amorphous InGaZnO4 (cooled at 270 K/ps), O atom (of a hydroxyl; neighbours In at 2.10 Å (which has 5 O), Zn at 2.14 Å (4 O), Zn at 2.23 Å (4 O); H at 0.975 Å; 0.97 Å from the defect) at interstitial H (charge +1; as a hydroxyl; nearest metals Zn at 2.3 Å, Zn at 2.6 Å, In at 2.7 Å, Ga at 2.7 Å and Zn at 2.7 Å), 1 eV broadening, energy scale calibrated to ZnO's measured peak | r2SCAN with half a core hole (remark: not checked against measurements; a learned potential made the glass) | peak cross-section of the O K-edge absorption (1st of 3 peaks): 0.80 Mb | peak cross-section of the O K-edge absorption (2nd of 3 peaks): 1.36 Mb | peak cross-section of the O K-edge absorption (3rd of 3 peaks): 1.15 Mb